[HSE06 + SOC] cubic BaO3Ti, electrons: peak thermoelectric power factor per relaxation time at 300 K = 26 ×10¹⁰ W/(m K² s), peak thermoelectric power factor per relaxation time at 600 K = 68 ×10¹⁰ W/(m K² s), peak thermoelectric power factor per relaxation time at 900 K = 110 ×10¹⁰ W/(m K² s)